Computed values

zinc-blende GaP in F4̄3m, point defect Nb_Ga, charge +1, spin 1/2, about D2d symmetry, nucleus: Ga with 4 P at 2.36 Å, 7.72 Å from the atom with the most spin, mean of 8 alike
functional: DD-PBE0 on HSE06 geometries
remark: the isotropic part lacks core polarization
gallium-69 contact hyperfine constant: 3.79 MHz
axial hyperfine coupling constant b of ⁶⁹Ga (with A∥ = a + 2b): 0.24 MHz

wurtzite AlN in P6₃mc, Nᵢ–Sc_Al pair, charge +2, spin 1/2, about Cs symmetry, nucleus: Al with 4 N at 1.83 to 1.93 Å, 1.93 Å from the atom with the most spin, mean of 2 alike
functional: PBEsol on HSE06 geometries
²⁷Al nuclear quadrupole coupling constant (NQCC): 17.6 MHz
integrated spin magnetization in the atom's Voronoi volume: 0.030 electrons

free-standing TiO₂(101) thin film (rutile, P42/mnm, 6 cation layers), 2×1 supercell, on each face 1 × (3 O → 2 N) per 50 Å²
functional: r²SCAN+rVV10
remark: not checked against measurements
cation Bader charge averaged over cation layer 1 on both sides (layer 1 = outermost): 2.21 e
cation Bader charge averaged over cation layer 2 on both sides (layer 1 = outermost): 2.29 e
cation Bader charge averaged over cation layer 3 on both sides (layer 1 = outermost): 2.35 e

ordered Hf₀.₅Zr₀.₅O₂ in Pc, La_Zr–Al_Zr pair, polar orthorhombic phase, Hf and Zr in alternate (001) planes, charge -1, spin 1/2, about C1 symmetry, nucleus: Al with 4 O at 1.82 to 1.87 Å, part of the defect, 2.82 Å from the atom with the most spin
functional: r²SCAN on HSE06 geometries
remark: this charge is never the stable one
²⁷Al nuclear quadrupole coupling constant (NQCC): -8.68 MHz
integrated spin magnetization in the atom's Voronoi volume: -0.005 electrons

the reaction Zr(CH3)2Cp2* + H* → Zr(CH3)Cp2* + CH4* on Al-terminated D023-ZrAl3(110)
functional: harmonic transition-state theory on optB88-vdW//rev-vdW-DF2
remark: the same calculation in rev-vdW-DF2 missed its lab check on barriers; the barrier may be far too high, as the path may not begin at the reactant's lowest pose
lg(k_f/s⁻¹) at 200 °C, site-normalised, unit coverages: 3.9
lg(k_f/s⁻¹) at 300 °C, site-normalised, unit coverages: 5.4
lg(k_f/s⁻¹) at 400 °C, site-normalised, unit coverages: 6.5
lg(k_rev/s⁻¹) at 300 °C, site-normalised, unit coverages: -4.1

H₂O(ads) → OH(ads) + H(ads) on Mo(321) at a N(CH₃)₂ precoverage of 3.6 nm⁻², simulation cell of 1.11 nm² in the surface plane
functional: rev-vdW-DF2
remark: this method missed its lab check on clean surfaces' barriers
transition-state energy relative to the adsorbed reactant: 0.30 eV
activation barrier for the back reaction starting from separately adsorbed products: 2.12 eV
coverage-induced shift of the transition-state energy from its clean-surface value, both relative to the gas phase: 0.27 eV

zinc-blende ZnS in F4̄3m, point defect S_Zn, total magnetic moment 1 μB for q = +1 and 0 μB for q = 0
functional: r2SCAN meta-GGA
remark: the carrier changes its orbital on the way; one vibration describes it poorly; from an extrapolated curve; such barriers missed their lab check, and real ones can be far lower
classical hole-capture energy barrier from the crossing of the configuration-coordinate curves, initial charge 0: 0.03 eV
Marcus hole-capture barrier, q = 0: 0.03 eV

a-Ga-Zn-O (cation ratio Ga:Zn = 1:1), O atom (neighbours Ga at 1.84 Å (which has 4 O), Ga at 1.86 Å (4 O), Zn at 2.02 Å (4 O)), pristine structure from quench run 2, 1 eV line broadening, absolute energy scale set by the measured peak of ZnO
functional: r²SCAN with a full core hole
remark: such values missed their lab check; a learned potential made the glass
O K-edge absorption onset at a cross section of 0.25 Mb: 532.68 eV
center of gravity of the O K-edge absorption from 528 to 548 eV: 538.52 eV
O K-edge NEXAFS peak position (1st of 3): 534.9 eV
absorption peak position E_peak at the O K edge (peak 2 of 3): 536.6 eV
photon energy at the 3rd of 3 O K-edge absorption maxima: 546.0 eV

the aqueous cleavage of the Ga-N bond of Ga(OH)2(H2O)-NHGa(OH)2(H2O) (a cluster model of GaN) by acetic acid, 3 further explicit waters, etchant at 1 mol/L, a path on which the metal first binds the new group
functional: B3LYP-D4/C-PCM
remark: this method missed its lab check; the metal has fewer neighbors than in many solids, so may react far more easily than its film; the metal may hold too few waters; ωB97M-V's barriers on metals are below measured ones; forms with a further bridge, which can be much lower, were left out
rise in G at 25 °C evaluated between the same two points as the ωB97M-V barrier: 54.6 kJ/mol

3C-SiC in F4̄3m, point defect Au_C, defect charge +2, spin moment 1 μ_B, phonon-electron scattering not included
functional: r²SCAN + T-matrix and Boltzmann transport
remark: this method missed its lab check on dopants that give free carriers; the defect's scattering is probably a little low; leaves out scattering by the defect's spin or reorientation; may not be converged in the phonon mesh; rough, as its electronic state depends on the k-points; its structure depends on the supercell's size
defect density threshold for 10% suppression of κ_ph at T = 300 K: 1.7e+18 per cm³
defect density threshold for 50% suppression of κ_ph at T = 300 K: 2.7e+19 per cm³

reaction HfCpNCl2* → HfNCl2* + (Cp)* on Hf/N-terminated HfN(100)
functional: rev-vdW-DF2
remark: this method puts whole depositions too far uphill
reaction energy for separately adsorbed reactants and products: -0.18 eV

tetragonal GeO₂, vanadium incorporated on the germanium sublattice, total magnetic moment 1 μB for q = 0 and 2 μB for q = -1
functional: r2SCAN meta-GGA
remark: this method missed its lab check
acceptor ionization energy (0/−): 2.18 eV
transition level ε(0/−) measured down from the CBM: 0.32 eV

SiO₂ on polar-face GaN, O atom (bonded to 2 Si at 1.63 Å with an angle of 139°; 2.1 Å from the defect's centre; 4.7 Å into the amorphous SiO2 from the interface at the N face (000-1) of GaN) at an O vacancy (charge 0; 4.1 Å into the amorphous SiO2 from the interface at the N face (000-1) of GaN) in a stack
functional: HSE06 hybrid DFT
remark: one small model of the interface
O IAO charge (ground state): -0.91 e

the aqueous cleavage of the Si-O bond of Si(CH=CH2)(CH3)2-OSiH3 (a cluster model of a silylated oxide or low-k film) by water, 3 further explicit waters, in pure water, direct path with no adduct
functional: ωB97M-V/C-PCM//B3LYP-D4
remark: this method missed its lab check; the change with temperature is unreliable
log10 of the pseudo-first-order Eyring rate constant per bond in s⁻¹ at 80 °C in pure water: -11.3
log10 of the pseudo-first-order Eyring rate constant per bond in s⁻¹ at 160 °C in pure water: -8.6

hydroxylated monoclinic HfO2(-111), with 2.3 terminal OH and 2.3 bridging OH per nm², surface Hf atom (bonded to 7 O; 1.8 Å below the adsorbate-free surface's top heavy atom) beside intact adsorbed AlMeCl2, coverage 0.76 per nm²
functional: r²SCAN on r²SCAN+rVV10 geometries
remark: a bond of the surface opens
atoms-in-molecules (AIM) charge on Hf in the ground state: 2.67 e
QTAIM charge of Hf in the presence of the core hole, including the hole's charge: 2.82 e

beta-Ga₂O₃ (010) (clean surface), surface Ga atom (bonded to 3 O, and to O of the adsorbate; level with the adsorbate-free surface's top heavy atom; one of 2 alike) beside reacted H2O2 (split into O2 (on Ga) and 2 × H (on O)), at a coverage of 0.73/nm²
functional: PBEsol ΔSCF on r²SCAN+rVV10 geometries
remark: its lab check passed, but had no case like this; the surface is metastable, as it has a lower form; its calibration, in a metal, may not carry over; other products may be lower
Ga 2p3/2 core ionization energy (relative to the vacuum level of the surface with no adsorbate, calibrated using one experimental peak): 1123.21 eV